Computed values

crystal	symmetry	system	functional	remark	⁹¹Zr anisotropic hyperfine coupling constant b (A∥ = a + 2b) [MHz]
monoclinic zirconia	-	O self-interstitial (O_i), charge +1, spin 1/2, about C1 symmetry, nucleus: Zr with 8 O at 2.05 to 2.79 Å, 2.79 Å from the atom with the most spin	r2SCAN on HSE06 geometries	this charge is never the stable one; the isotropic part lacks core polarization; in a test radical the isotropic part was over 25% off the all-electron value	-2.33
ordered Hf0.5Zr0.5O2	Pc, monoclinic	C substitutional on O (C_O), polar orthorhombic phase, Hf and Zr in alternate (001) planes, charge +1, spin 1/2, on the O site with 2 Hf and 2 Zr at a mean 2.19 Å, about C1 symmetry, nucleus: Zr with 7 O at 2.04 to 2.27 Å, 4.52 Å from the atom with the most spin	DD-PBE0 on HSE06 geometries	this charge is never the stable one; the isotropic part lacks core polarization	-1.10